Simulation summary

We ran r2SCAN+rVV10 on ZrSnSiO6 in C2/m and found that its formation energy per atom is -2.9 eV atom⁻¹.

We ran r2SCANh on CuFeRh2O5 in P-6m2 and found that its maximum local moment m<sub>max</sub> is 3.66 Bohr magnetons, its spontaneous magnetization is 0.00 T and its magnetic energy difference ΔE = E<sub>other</sub> − E<sub>FM</sub> (lowest-energy other order) is -328 meV per magnetic atom.

When Th<sub>2</sub>ScP<sub>2</sub>ON in R3m is calculated with AFQMC on the volume (with the RPA's size correction), the equilibrium volume V<sub>0</sub> from auxiliary-field QMC is 19.19 Å³ per atom, the volume correction ΔV/V from AFQMC is -0.8 % and the B<sub>0</sub> (AFQMC) is 131 GPa.

We ran r²SCAN on Li3AlS2 in P3m1 and found that its atomic volume is 18 Å³ per atom.

We ran the learned potential PET-MAD, at its own relaxed structure and not DFT's on Mo<sub>22</sub>Ge<sub>17</sub> in P2/m and found that its MLIP-relaxed volume is 15.48 Å³ per atom, its MLIP formation energy (MLIP-relaxed structures) is 0.013 eV atom⁻¹ and its machine-learned force field energy above the hull of competing phases at MLFF-optimised geometries is 159 meV/atom.

When Ba<sub>2</sub>SbI in R-3m is calculated with diffusion Monte Carlo on cohesion (with LDA's fixed nodes, against r2SCAN), the DMC correction to the cohesive energy is 0.00 eV atom⁻¹.

When Ca<sub>3</sub>LaFe<sub>4</sub>Si<sub>4</sub> in P4mm is calculated with r²SCAN, the elastic shear modulus is 40 GPa and the E-modulus is 99 GPa.

We ran r2SCAN+rVV10 on AuNbSe4 in C2/m and found that its net spin moment is 0.0 μ_B/atom.

When silica in Cmc2<sub>1</sub> is calculated with HSE, the computed band gap is 7.7 eV. When SiO2 (amorphous, fused silica) is measured, the band gap is 9.0 eV (298 K).

We ran r²SCAN on Fe<sub>2</sub>Ni in I4/mmm and found that its maximum local moment m<sub>max</sub> is 2.91 Bohr magnetons, its spontaneous magnetization is 2.13 T, its absolute spin polarisation at the Fermi level is 60 % and its magnetic energy difference ΔE = E<sub>other</sub> − E<sub>FM</sub> (lowest-energy other order) is 76 meV per magnetic atom.

We ran r2SCAN+rVV10 on Na<sub>2</sub>NbSe<sub>3</sub> in P-31m and found that its atomic volume is 23 Å³ per atom.

We ran r²SCAN on Zr<sub>9</sub>C in Cmmm and found that its net spin moment is 0.0 μ_B/atom.

We ran GGA-PBEsol on ScFe in I4/mcm and found that its incompressibility is 109 GPa.

When Cs2Na2Tc2O3(PO4)2 in R32 is calculated with HSE, the net spin moment is 0.0 μ_B/atom.

When Mg3MnScN4 in C2/m is calculated with r²SCAN, the ρ<sub>calc</sub> is 3.62 g/cm^3, the energy above the convex hull of competing phases is 124 meV/atom, the atomization energy per atom is 4.54 eV atom⁻¹ and the N(E<sub>F</sub>) is 0.14 per eV per atom.

We ran r²SCAN on Cu<sub>2</sub>GaGe in R-3m and found that its formation energy per atom is 0.0 eV atom⁻¹.